Relaxed structures from a DFT study of S on C's site next to Ti on Si's site in SiC (P63mc)

They can include metastable forms and reference structures, such as a clean host or a free molecule. Learned potentials proposed many of the starting structures, and made any amorphous part.

A periodic cell (C199SSi199Ti, net moment 2 μB), relaxed in HSE06:
400
Lattice="15.3638 0 0 -7.6819 13.3055 0 0 0 20.1123" pbc="T T T"
Si 0 0 -0.001
Si 3.071 -0.001 -0.002
Si 6.145 0.001 0.002
Si 9.219 0.001 0.002
Si 12.293 -0.001 -0.002
Si -1.535 2.662 0
Si 1.535 2.662 0
Si 4.61 2.661 0.002
Si 7.682 2.661 0.003
Si 10.754 2.661 0.002
Si -3.071 5.323 0.002
Si 0 5.323 0.001
Si 3.071 5.323 0.002
Si 6.146 5.322 0.002
Si 9.218 5.322 0.002
Si -4.608 7.984 0
Si -1.536 7.983 0.001
Si 1.536 7.983 0.001
Si 4.608 7.984 0
Si 7.682 7.986 -0.002
Si -6.146 10.645 -0.001
Si -3.073 10.643 0
Si 0 10.643 0.002
Si 3.073 10.644 0
Si 6.146 10.645 -0.001
C 0 0 1.882
C 3.071 -0.001 1.879
C 6.145 0.002 1.886
C 9.218 0.002 1.886
C 12.293 -0.001 1.879
C -1.535 2.662 1.882
C 1.535 2.662 1.882
C 4.611 2.661 1.886
C 7.682 2.661 1.885
C 10.753 2.661 1.886
C -3.072 5.323 1.884
C 0 5.323 1.885
C 3.072 5.323 1.884
C 6.147 5.322 1.886
C 9.217 5.322 1.886
C -4.608 7.984 1.882
C -1.536 7.984 1.885
C 1.536 7.984 1.885
C 4.608 7.984 1.882
C 7.682 7.986 1.879
C -6.146 10.645 1.882
C -3.073 10.643 1.882
C 0 10.644 1.884
C 3.073 10.643 1.882
C 6.146 10.645 1.882
Si 0 1.774 2.512
Si 3.07 1.773 2.509
Si 6.149 1.777 2.522
Si 9.214 1.777 2.522
Si 12.294 1.773 2.509
Si -1.536 4.435 2.515
Si 1.536 4.435 2.515
Si 4.608 4.436 2.513
Si 7.682 4.431 2.522
Si 10.756 4.436 2.513
Si -3.073 7.097 2.515
Si 0 7.097 2.516
Si 3.073 7.097 2.515
Si 6.146 7.1 2.509
Si 9.218 7.1 2.509
Si -4.61 9.758 2.512
Si -1.537 9.758 2.515
Si 1.536 9.758 2.515
Si 4.61 9.758 2.512
Si 7.682 9.758 2.512
Si -6.146 12.418 2.512
Si -3.076 12.418 2.509
Si 0 12.417 2.513
Si 3.076 12.418 2.509
Si 6.146 12.418 2.512
C 0 1.773 4.4
C 3.067 1.77 4.393
C 6.15 1.777 4.416
C 9.214 1.777 4.416
C 12.297 1.77 4.393
C -1.536 4.435 4.405
C 1.536 4.435 4.405
C 4.608 4.436 4.4
C 7.682 4.43 4.416
C 10.756 4.436 4.4
C -3.073 7.097 4.405
C 0 7.097 4.406
C 3.073 7.097 4.405
C 6.146 7.104 4.393
C 9.218 7.104 4.393
C -4.61 9.758 4.4
C -1.537 9.758 4.405
C 1.537 9.758 4.405
C 4.61 9.758 4.4
C 7.682 9.76 4.401
C -6.147 12.418 4.401
C -3.079 12.416 4.393
C 0 12.417 4.4
C 3.079 12.416 4.393
C 6.147 12.418 4.401
Si 0 0 5.024
Si 3.07 -0.001 5.022
Si 12.293 -0.001 5.022
Si -1.535 2.659 5.023
Si 1.535 2.659 5.023
Si 4.6 2.658 5.014
Si 10.764 2.658 5.014
Si -3.074 5.322 5.028
Si 0 5.322 5.027
Si 3.074 5.322 5.028
Si 6.144 5.332 5.014
Si 9.22 5.332 5.014
Si -4.61 7.986 5.023
Si -1.537 7.984 5.027
Si 1.537 7.984 5.027
Si 4.61 7.986 5.023
Si 7.682 7.986 5.022
Si -6.146 10.645 5.024
Si -3.075 10.645 5.023
Si 0 10.646 5.028
Si 3.075 10.645 5.023
Si 6.146 10.645 5.024
Si -1.544 13.3 5.014
Si 1.544 13.3 5.014
Si 7.682 2.661 5.077
C 0 -0.001 6.91
C -1.531 2.659 6.907
C 1.531 2.659 6.907
C 4.583 2.652 6.882
C 10.781 2.652 6.882
C -3.072 5.323 6.915
C 0 5.322 6.913
C 3.072 5.323 6.915
C 6.14 5.35 6.882
C 9.223 5.35 6.882
C -4.609 7.99 6.907
C -1.537 7.984 6.913
C 1.537 7.984 6.913
C 4.609 7.99 6.907
C 7.682 7.988 6.908
C -6.147 10.645 6.91
C -3.078 10.641 6.907
C 0 10.644 6.915
C 3.078 10.641 6.907
C 6.147 10.645 6.91
C -4.613 13.304 6.908
C -1.557 13.288 6.882
C 1.557 13.288 6.882
C 4.613 13.304 6.908
C 7.682 2.661 6.999
Si 7.682 0.797 7.525
Si 1.535 0.887 7.537
Si 4.61 0.888 7.531
Si 10.754 0.888 7.531
Si 13.829 0.887 7.537
Si 0 3.546 7.538
Si 3.062 3.545 7.542
Si 12.301 3.545 7.542
Si 6.067 3.594 7.525
Si 9.296 3.594 7.525
Si -1.536 6.21 7.541
Si 1.536 6.21 7.541
Si 4.607 6.22 7.542
Si 7.682 6.209 7.531
Si 10.757 6.22 7.542
Si -3.075 8.872 7.538
Si 0 8.871 7.541
Si 3.075 8.872 7.538
Si 6.146 8.872 7.537
Si 9.218 8.872 7.537
Si -4.61 11.531 7.537
Si -1.545 11.525 7.542
Si 1.544 11.525 7.542
Si 4.61 11.531 7.537
Si 7.682 11.532 7.538
C 7.682 0.611 9.341
C 5.906 3.687 9.341
C 9.458 3.687 9.341
C 1.533 0.885 9.432
C 4.609 0.887 9.428
C 10.755 0.887 9.428
C 13.831 0.885 9.432
C 0 3.55 9.43
C 3.023 3.544 9.434
C 12.34 3.544 9.434
C -1.533 6.212 9.433
C 1.533 6.212 9.433
C 7.682 6.21 9.428
C 4.588 6.254 9.434
C 10.776 6.254 9.434
C -3.072 8.87 9.43
C 0 8.867 9.433
C 3.072 8.87 9.43
C 6.146 8.875 9.432
C 9.218 8.875 9.432
C -4.613 11.53 9.432
C -1.565 11.491 9.434
C 1.565 11.491 9.434
C 4.613 11.53 9.432
C 7.682 11.532 9.432
Ti 7.682 2.661 9.484
Si 3.073 0 10.046
Si 12.291 0 10.046
Si 4.575 2.677 10.034
Si 10.789 2.677 10.034
Si -3.071 5.324 10.045
Si 0 5.322 10.049
Si 3.071 5.324 10.045
Si 6.115 5.344 10.034
Si 9.249 5.344 10.034
Si -1.536 7.984 10.049
Si 1.536 7.984 10.049
Si 7.682 7.983 10.046
Si 0 10.642 10.045
Si -1.54 13.268 10.034
Si 1.54 13.268 10.034
Si -1.518 2.66 10.05
Si 1.518 2.66 10.05
Si -4.601 8 10.05
Si 4.601 8 10.05
Si -6.148 10.646 10.051
Si -3.083 10.629 10.05
Si 3.083 10.629 10.05
Si 6.148 10.646 10.051
Si -7.682 13.303 10.051
S 7.682 2.661 11.79
C 0 0 11.942
C -1.522 2.662 11.942
C 1.522 2.662 11.942
C 4.572 2.664 11.942
C 10.792 2.664 11.942
C -3.072 5.323 11.94
C 0 5.324 11.94
C 3.072 5.323 11.94
C 6.125 5.353 11.942
C 9.239 5.353 11.942
C -4.602 7.996 11.942
C -1.535 7.983 11.94
C 1.535 7.983 11.94
C 4.602 7.996 11.942
C 7.682 7.989 11.941
C -6.146 10.645 11.942
C -3.079 10.632 11.942
C 0 10.644 11.94
C 3.079 10.632 11.942
C 6.146 10.645 11.942
C -4.614 13.303 11.941
C -1.553 13.273 11.942
C 1.553 13.273 11.942
C 4.613 13.303 11.941
Si 5.958 1.666 12.634
Si 9.406 1.666 12.634
Si 0 1.772 12.574
Si 3.038 1.772 12.571
Si 12.326 1.772 12.571
Si -1.533 4.437 12.568
Si 1.533 4.437 12.568
Si 4.6 4.441 12.578
Si 10.764 4.441 12.578
Si 7.682 4.652 12.634
Si -3.07 7.099 12.568
Si 0 7.097 12.567
Si 3.07 7.099 12.568
Si 6.13 7.128 12.571
Si 9.233 7.128 12.571
Si -4.611 9.759 12.574
Si -1.537 9.755 12.568
Si 1.537 9.755 12.568
Si 4.611 9.759 12.574
Si 7.682 9.763 12.569
Si -6.15 12.416 12.569
Si -3.092 12.39 12.571
Si 0 12.408 12.578
Si 3.092 12.39 12.571
Si 6.15 12.416 12.569
C 0 1.773 14.466
C 3.066 1.773 14.465
C 6.128 1.764 14.482
C 9.236 1.764 14.482
C 12.297 1.773 14.465
C -1.536 4.435 14.462
C 1.536 4.435 14.462
C 4.609 4.436 14.47
C 10.755 4.436 14.47
C 7.682 4.456 14.482
C -3.073 7.097 14.462
C 0 7.097 14.461
C 3.073 7.097 14.462
C 6.144 7.103 14.465
C 9.22 7.103 14.465
C -4.61 9.758 14.466
C -1.537 9.757 14.462
C 1.537 9.757 14.462
C 4.61 9.758 14.466
C 7.682 9.759 14.462
C -6.147 12.418 14.462
C -3.077 12.414 14.465
C 0 12.418 14.47
C 3.077 12.414 14.465
C 6.147 12.418 14.462
Si 0 -0.001 15.085
Si -1.532 2.663 15.088
Si 1.532 2.663 15.088
Si 4.591 2.667 15.102
Si 7.682 2.661 15.075
Si 10.773 2.667 15.102
Si -3.068 5.325 15.087
Si 0 5.324 15.083
Si 3.068 5.325 15.087
Si 6.132 5.336 15.102
Si 9.232 5.336 15.102
Si -4.606 7.987 15.088
Si -1.535 7.983 15.083
Si 1.535 7.983 15.083
Si 4.606 7.987 15.088
Si 7.682 7.989 15.087
Si -6.146 10.645 15.085
Si -3.074 10.64 15.088
Si 0 10.639 15.087
Si 3.074 10.64 15.088
Si 6.146 10.645 15.085
Si -4.614 13.303 15.087
Si -1.541 13.288 15.102
Si 1.541 13.288 15.102
Si 4.614 13.303 15.087
C 0 0 16.97
C 3.072 0 16.971
C 12.292 0 16.971
C -1.536 2.662 16.972
C 1.536 2.662 16.972
C 4.606 2.662 16.978
C 7.682 2.661 16.959
C 10.758 2.662 16.978
C -3.072 5.323 16.972
C 0 5.323 16.969
C 3.072 5.323 16.972
C 6.144 5.325 16.978
C 9.22 5.325 16.978
C -4.608 7.984 16.972
C -1.536 7.983 16.969
C 1.536 7.983 16.969
C 4.608 7.984 16.972
C 7.682 7.985 16.971
C -6.146 10.645 16.97
C -3.072 10.644 16.972
C 0 10.644 16.972
C 3.072 10.644 16.972
C 6.146 10.645 16.97
C -1.538 13.303 16.978
C 1.538 13.303 16.978
Si 1.535 0.888 17.6
Si 4.606 0.886 17.605
Si 7.682 0.886 17.602
Si 10.758 0.886 17.605
Si 13.829 0.888 17.6
Si 6.144 3.549 17.602
Si 9.219 3.549 17.602
Si 0 3.55 17.601
Si 3.069 3.551 17.605
Si 12.295 3.551 17.605
Si -1.535 6.21 17.6
Si 1.535 6.21 17.6
Si 4.605 6.212 17.605
Si 7.682 6.213 17.605
Si 10.759 6.212 17.605
Si -3.071 8.87 17.601
Si 0 8.869 17.6
Si 3.071 8.87 17.601
Si 6.145 8.872 17.6
Si 9.219 8.872 17.6
Si -4.61 11.53 17.6
Si -1.536 11.527 17.605
Si 1.536 11.527 17.605
Si 4.61 11.53 17.6
Si 7.682 11.532 17.6
C 1.536 0.888 19.489
C 4.609 0.887 19.492
C 7.682 0.889 19.49
C 10.755 0.887 19.492
C 13.828 0.888 19.489
C 0 3.55 19.49
C 3.073 3.549 19.493
C 6.147 3.548 19.49
C 9.217 3.548 19.49
C 12.291 3.549 19.493
C -1.536 6.21 19.49
C 1.536 6.21 19.49
C 4.609 6.209 19.493
C 7.682 6.21 19.492
C 10.755 6.209 19.493
C -3.072 8.87 19.49
C 0 8.87 19.49
C 3.072 8.87 19.49
C 6.145 8.871 19.489
C 9.219 8.871 19.489
C -4.609 11.531 19.489
C -1.536 11.531 19.493
C 1.536 11.531 19.493
C 4.609 11.531 19.489
C 7.682 11.532 19.489

A periodic cell (C199SSi199Ti, charge +2), relaxed in DD-r2SCAN (15.1% exact exchange):
400
Lattice="15.3472 0 0 -7.6736 13.291 0 0 0 20.0951" pbc="T T T"
Si -0.001 0 -0.001
Si 3.067 -0.001 -0.002
Si 6.138 0.001 0.002
Si 9.208 0.001 0.002
Si 12.279 -0.001 -0.002
Si -1.534 2.658 0
Si 1.533 2.658 0
Si 4.604 2.658 0.002
Si 7.673 2.659 0.002
Si 10.742 2.658 0.002
Si -3.069 5.317 0.001
Si -0.001 5.317 0.001
Si 3.068 5.317 0.001
Si 6.139 5.317 0.002
Si 9.207 5.317 0.002
Si -4.604 7.976 0
Si -1.535 7.975 0.001
Si 1.534 7.975 0.001
Si 4.603 7.976 0
Si 7.673 7.977 -0.002
Si -6.14 10.634 -0.001
Si -3.071 10.632 0
Si -0.001 10.632 0.001
Si 3.07 10.632 0
Si 6.139 10.633 -0.001
C -0.001 0 1.881
C 3.068 0 1.88
C 6.139 0.003 1.889
C 9.207 0.003 1.889
C 12.278 0 1.88
C -1.535 2.659 1.882
C 1.534 2.659 1.882
C 4.606 2.658 1.889
C 7.673 2.659 1.89
C 10.74 2.658 1.889
C -3.069 5.317 1.884
C -0.001 5.317 1.884
C 3.068 5.317 1.884
C 6.14 5.315 1.889
C 9.206 5.315 1.889
C -4.604 7.975 1.882
C -1.535 7.975 1.884
C 1.534 7.975 1.884
C 4.603 7.975 1.882
C 7.673 7.976 1.88
C -6.14 10.633 1.881
C -3.07 10.633 1.882
C -0.001 10.633 1.884
C 3.069 10.633 1.882
C 6.139 10.633 1.881
Si -0.001 1.771 2.508
Si 3.066 1.77 2.505
Si 6.141 1.774 2.516
Si 9.205 1.774 2.516
Si 12.281 1.77 2.505
Si -1.534 4.431 2.51
Si 1.533 4.431 2.51
Si 4.601 4.432 2.508
Si 7.673 4.427 2.516
Si 10.745 4.432 2.509
Si -3.069 7.09 2.51
Si -0.001 7.089 2.511
Si 3.068 7.09 2.51
Si 6.138 7.093 2.505
Si 9.208 7.093 2.505
Si -4.606 9.748 2.508
Si -1.536 9.746 2.51
Si 1.535 9.746 2.51
Si 4.605 9.748 2.508
Si 7.673 9.749 2.508
Si -6.141 12.405 2.508
Si -3.074 12.404 2.505
Si -0.001 12.402 2.509
Si 3.072 12.404 2.505
Si 6.14 12.405 2.508
C -0.001 1.771 4.397
C 3.064 1.769 4.394
C 6.143 1.775 4.425
C 9.203 1.775 4.425
C 12.282 1.769 4.394
C -1.535 4.43 4.401
C 1.534 4.43 4.401
C 4.602 4.432 4.4
C 7.673 4.426 4.425
C 10.744 4.432 4.4
C -3.07 7.09 4.401
C -0.001 7.089 4.402
C 3.069 7.09 4.401
C 6.139 7.095 4.394
C 9.207 7.095 4.394
C -4.606 9.748 4.397
C -1.536 9.747 4.401
C 1.535 9.747 4.401
C 4.605 9.748 4.397
C 7.673 9.749 4.399
C -6.141 12.405 4.399
C -3.076 12.403 4.394
C -0.001 12.403 4.4
C 3.074 12.403 4.394
C 6.14 12.405 4.399
Si -0.001 -0.001 5.018
Si -1.531 2.658 5.015
Si 1.53 2.658 5.015
Si 4.589 2.658 5.005
Si 7.673 2.659 5.046
Si 10.758 2.658 5.005
Si -3.066 5.319 5.019
Si -0.001 5.318 5.02
Si 3.065 5.319 5.019
Si 6.131 5.33 5.005
Si 9.215 5.33 5.005
Si -4.603 7.979 5.015
Si -1.535 7.975 5.02
Si 1.534 7.975 5.02
Si 4.602 7.979 5.015
Si 7.673 7.98 5.015
Si -6.14 10.634 5.018
Si -3.073 10.63 5.015
Si -0.001 10.629 5.019
Si 3.072 10.63 5.015
Si 6.139 10.634 5.018
Si -4.609 13.289 5.015
Si -1.543 13.279 5.005
Si 1.542 13.279 5.005
Si 4.608 13.289 5.015
C -1.528 2.655 6.901
C 1.527 2.655 6.901
C 4.574 2.651 6.887
C 10.773 2.651 6.887
C -3.067 5.318 6.907
C -0.001 5.317 6.906
C 3.066 5.318 6.907
C 6.13 5.347 6.887
C 9.216 5.347 6.887
C -4.604 7.983 6.901
C -1.535 7.975 6.906
C 1.534 7.975 6.906
C 4.603 7.983 6.901
C 7.673 7.98 6.903
C -6.141 10.634 6.904
C -3.076 10.629 6.901
C -0.001 10.63 6.907
C 3.075 10.628 6.901
C 6.14 10.634 6.904
C -7.674 13.29 6.904
C -4.609 13.289 6.903
C -1.557 13.269 6.887
C 1.556 13.269 6.887
C 4.608 13.289 6.903
C 7.673 2.659 7.052
Si 7.673 0.757 7.496
Si 1.529 0.885 7.531
Si 4.592 0.88 7.526
Si 10.755 0.88 7.526
Si 13.817 0.885 7.531
Si -0.001 3.545 7.531
Si 3.042 3.547 7.532
Si 12.304 3.547 7.532
Si 6.026 3.61 7.496
Si 9.32 3.61 7.496
Si -1.531 6.205 7.534
Si 1.53 6.205 7.534
Si 4.588 6.224 7.532
Si 7.673 6.217 7.526
Si 10.758 6.224 7.532
Si -3.069 8.861 7.531
Si -0.001 8.856 7.534
Si 3.068 8.861 7.531
Si 6.137 8.866 7.531
Si 9.209 8.866 7.531
Si -4.608 11.516 7.531
Si -1.546 11.495 7.532
Si 1.545 11.495 7.532
Si 4.607 11.516 7.531
Si 7.673 11.519 7.532
Ti 7.673 2.659 9.29
C 7.673 0.699 9.38
C 1.531 0.886 9.424
C 4.6 0.884 9.42
C 10.746 0.884 9.42
C 13.816 0.885 9.424
C -0.001 3.547 9.422
C 3.034 3.545 9.424
C 12.312 3.545 9.424
C 5.976 3.638 9.38
C 9.37 3.638 9.38
C -1.532 6.205 9.425
C 1.531 6.205 9.425
C 4.586 6.233 9.424
C 7.673 6.208 9.42
C 10.76 6.233 9.424
C -3.068 8.86 9.422
C -0.001 8.857 9.425
C 3.067 8.86 9.422
C 6.137 8.865 9.424
C 9.209 8.865 9.424
C -4.607 11.517 9.424
C -1.552 11.489 9.424
C 1.551 11.489 9.424
C 4.606 11.517 9.424
C 7.673 11.519 9.425
Si -1.517 2.656 10.045
Si 1.516 2.656 10.045
Si 4.551 2.656 10.037
Si 10.795 2.656 10.037
Si -3.061 5.322 10.044
Si -0.001 5.318 10.045
Si 3.06 5.322 10.044
Si 6.115 5.364 10.037
Si 9.231 5.364 10.037
Si -4.597 7.992 10.045
Si -1.534 7.974 10.045
Si 1.533 7.974 10.045
Si 4.596 7.992 10.045
Si 7.673 7.988 10.043
Si -3.081 10.619 10.045
Si -0.001 10.623 10.044
Si 3.08 10.619 10.045
Si 6.141 10.635 10.046
Si 9.205 10.635 10.046
Si -1.564 13.247 10.037
Si 1.563 13.247 10.037
Si -4.616 13.285 10.043
Si 4.615 13.285 10.043
Si 7.673 13.288 10.046
S 7.673 2.659 11.752
C -0.001 0 11.931
C -1.522 2.661 11.93
C 1.521 2.661 11.93
C 4.566 2.661 11.928
C 10.78 2.661 11.928
C -3.068 5.318 11.93
C -0.001 5.318 11.93
C 3.067 5.318 11.93
C 6.117 5.348 11.928
C 9.229 5.348 11.928
C -4.596 7.986 11.93
C -1.534 7.974 11.93
C 1.533 7.974 11.93
C 4.595 7.986 11.93
C 7.673 7.981 11.931
C -6.14 10.633 11.931
C -3.075 10.621 11.93
C -0.001 10.631 11.93
C 3.074 10.621 11.93
C 6.138 10.633 11.931
C -4.61 13.289 11.931
C -1.552 13.258 11.928
C 1.551 13.258 11.928
C 4.609 13.289 11.931
Si 5.937 1.656 12.622
Si 9.409 1.656 12.622
Si -0.001 1.77 12.566
Si 3.027 1.767 12.566
Si 12.32 1.767 12.566
Si -1.53 4.433 12.563
Si 1.529 4.433 12.563
Si 4.588 4.44 12.573
Si 10.758 4.44 12.573
Si 7.673 4.663 12.622
Si -3.065 7.093 12.563
Si -0.001 7.089 12.561
Si 3.064 7.093 12.563
Si 6.122 7.128 12.566
Si 9.224 7.128 12.566
Si -4.607 9.749 12.566
Si -1.536 9.741 12.563
Si 1.535 9.741 12.563
Si 4.606 9.749 12.566
Si 7.673 9.755 12.563
Si -6.146 12.402 12.563
Si -3.096 12.371 12.566
Si -0.001 12.387 12.573
Si 3.095 12.371 12.566
Si 6.145 12.402 12.563
C -0.001 7.089 14.45
C -0.001 1.772 14.453
C 3.064 1.772 14.452
C 6.125 1.765 14.455
C 9.221 1.765 14.455
C 12.283 1.772 14.452
C -1.535 4.431 14.451
C 1.534 4.431 14.451
C 4.603 4.431 14.456
C 7.673 4.446 14.455
C 10.743 4.431 14.456
C -3.07 7.09 14.451
C 3.069 7.09 14.451
C 6.136 7.094 14.452
C 9.21 7.094 14.452
C -4.606 9.748 14.453
C -1.536 9.747 14.451
C 1.535 9.747 14.451
C 4.604 9.748 14.453
C 7.673 9.749 14.451
C -6.141 12.405 14.451
C -3.073 12.401 14.452
C -0.001 12.404 14.456
C 3.072 12.401 14.452
C 6.139 12.405 14.451
Si -0.001 0 15.076
Si -1.529 2.661 15.079
Si 1.528 2.661 15.079
Si 4.584 2.665 15.09
Si 7.673 2.659 15.062
Si 10.762 2.665 15.09
Si -3.063 5.321 15.078
Si -0.001 5.319 15.075
Si 3.061 5.321 15.078
Si 6.123 5.33 15.09
Si 9.223 5.33 15.09
Si -4.6 7.979 15.079
Si -1.534 7.974 15.075
Si 1.532 7.974 15.075
Si 4.599 7.979 15.079
Si 7.673 7.982 15.078
Si -6.14 10.634 15.076
Si -3.071 10.627 15.079
Si -0.001 10.625 15.078
Si 3.07 10.627 15.079
Si 6.139 10.634 15.076
Si -4.61 13.288 15.078
Si -1.539 13.271 15.09
Si 1.538 13.271 15.09
Si 4.609 13.288 15.078
C 7.673 2.659 16.939
C -0.001 0 16.956
C 3.068 0 16.957
C 6.137 -0.001 16.96
C 9.209 -0.001 16.96
C 12.278 0 16.957
C -1.535 2.659 16.958
C 1.534 2.659 16.958
C 4.602 2.658 16.96
C 10.744 2.658 16.96
C -3.07 5.317 16.958
C -0.001 5.317 16.956
C 3.069 5.317 16.958
C 6.138 5.318 16.96
C 9.208 5.318 16.96
C -4.604 7.975 16.958
C -1.535 7.975 16.956
C 1.534 7.975 16.956
C 4.603 7.975 16.958
C 7.673 7.976 16.957
C -6.14 10.633 16.956
C -3.07 10.633 16.958
C -0.001 10.633 16.958
C 3.069 10.633 16.958
C 6.139 10.633 16.956
Si 1.533 0.886 17.587
Si 4.6 0.884 17.59
Si 7.673 0.885 17.586
Si 10.746 0.884 17.59
Si 13.814 0.886 17.587
Si -0.001 3.546 17.588
Si 3.065 3.547 17.591
Si 6.137 3.545 17.586
Si 9.209 3.545 17.586
Si 12.281 3.547 17.591
Si -1.534 6.204 17.587
Si 1.533 6.204 17.587
Si 4.6 6.205 17.591
Si 7.673 6.207 17.59
Si 10.746 6.205 17.591
Si -3.069 8.86 17.588
Si -0.001 8.859 17.587
Si 3.068 8.86 17.588
Si 6.138 8.863 17.587
Si 9.209 8.863 17.587
Si -4.606 11.518 17.587
Si -1.536 11.515 17.591
Si 1.534 11.515 17.591
Si 4.604 11.518 17.587
Si 7.673 11.519 17.586
C 1.534 0.887 19.474
C 4.604 0.886 19.476
C 7.673 0.889 19.474
C 10.743 0.886 19.476
C 13.812 0.887 19.474
C -0.001 3.545 19.474
C 3.07 3.544 19.477
C 6.14 3.544 19.474
C 9.206 3.544 19.474
C 12.276 3.544 19.477
C -1.535 6.203 19.475
C 1.534 6.203 19.475
C 4.604 6.202 19.477
C 7.673 6.203 19.476
C 10.742 6.202 19.477
C -3.069 8.861 19.474
C -0.001 8.861 19.475
C 3.068 8.861 19.474
C 6.138 8.861 19.474
C 9.208 8.861 19.474
C -4.605 11.519 19.474
C -1.535 11.52 19.477
C 1.534 11.52 19.477
C 4.604 11.519 19.474
C 7.673 11.519 19.473
